Crystal  Space group  System  Method  Remark  Result
Sn$_2$Ge$_7$Si$_3$  No. 156  -  DFT (r2SCAN)  without LO-TO splitting  maximum zone-center phonon frequency (no LO-TO splitting) 452 cm⁻¹
monoclinic BaCO3  P21/m  -  HISS  -  calculated electronic band gap 7.2 eV
Ta5Mo  C2/m  on the lattice of V5Mo  DFT-PBEsol  -  DOS within ~0.2 eV of E$_F$ 0.809 states/eV per atom
LaCu2ZnHg  F222  -  TM  -  DOS within ~0.4 eV of E$_F$ 0.595 states/eV per atom